Computed values

Task: estimate the PBE result for Ba2BiO6Pb (C2/m, No. 12).
Answer: near-Fermi-level density of states (DOS, window half-width ≈ 0.4 eV) 0.110 states/eV per atom and ΔE_mix vs. C2/m BaBiO3 and C2/m BaPbO3 -6.653 meV/atom

Task: estimate the vdW-DF-C09 result for a neutral O interstitial in CuCr2S4 (I41/amd) (28-atom cell).
Answer: near-Fermi-level density of states (DOS, window half-width ≈ 0.4 eV) 0.371 states/eV per atom, spin polarisation in the vicinity of the Fermi level 72.57 %, net spin magnetization integrated over the cell 19.99 μ_B and maximum atom-resolved spin moment 2.606 μ_B

Q: What does PBEsol give for a neutral Al vacancy in B2 AlRu (32 atoms/cell)?
A: The near-Fermi-level density of states (DOS, window half-width ≈ 0.4 eV) is 0.828 states/eV per atom.

Q: What does PBE give for Ta3Ge2Si4 (C222)?
A: The near-Fermi-level density of states (DOS, window half-width ≈ 0.4 eV) is 0.305 states/eV per atom.